Computed values

PBE0-D3(BJ) on r2SCAN+rVV10 geometries run on organosilicate glass (SiCOH) with one methyl group to each Si (modelled as Si22C22O33H66), reaction Si-CH3 + CH3OH → Si-OCH3 + CH4 of one molecule with one Si-CH3 bond, at one 1.86 Å bond picked as typical, with the attacked Si bonded to 2 O and 2 C, and the leaving C to 3 H and 1 Si at angles of 110°, 111° and 112° to the bond (remark: the glass is a bond-switching model) finished: calculated Γ-point band gap of the cell before the molecule is introduced = 7.65 eV, calculated Eg(Γ) of the cell in the reactant complex = 7.45 eV, calculated Γ-point band gap of the cell at the transition state = 7.03 eV, calculated Eg (supercell, Γ, product state) = 7.81 eV
r2SCAN+rVV10 run on non-crystalline WO3, reaction W-O + HCl → W-Cl + H-O of one molecule with one W-O bond, at a representative 1.69 Å bond between W and O, attacked W bonded to 5 O, the O that leaves bonded to 1 W (remark: a learned potential made the glass; its cells are open ones, with large voids; the attacked bond doesn't fully break) finished: calculated Γ-point band gap of the cell at the transition state = 2.31 eV, calculated Eg (supercell, Γ, product state) = 2.34 eV
PBE0-D3(BJ) on r2SCAN+rVV10 geometries run on non-crystalline La2Si2O7, reaction La-O + H2S → La-SH + H-O of one molecule with one La-O bond, site: one bond selected for low TS energy, length: 2.41 Å, attacked La neighbours: 7 O, leaving O neighbours: 1 Si + 2 La, angles to the bond at O: 97°, 121° (remark: a learned potential made the glass) finished: calculated Γ-point band gap of the cell before the molecule is introduced = 6.68 eV, calculated Eg(Γ) of the cell in the reactant complex = 6.71 eV
PBE0-D3(BJ) on r2SCAN+rVV10 geometries run on non-crystalline GeSe, reaction Ge-Ge + HCl → Ge-Cl + H-Ge of one molecule with one Ge-Ge bond, selected typical bond: 2.47 Å, target Ge coordination: 2 Se and 2 Ge, leaving Ge coordination: 2 Se and 2 Ge, angles to the bond at the leaving atom: 91°, 102°, 151° (remark: a learned potential made the glass) finished: calculated Γ-point band gap of the cell before the molecule is introduced = 1.97 eV, calculated Eg(Γ) of the cell in the reactant complex = 1.97 eV, calculated Eg (supercell, Γ, product state) = 1.85 eV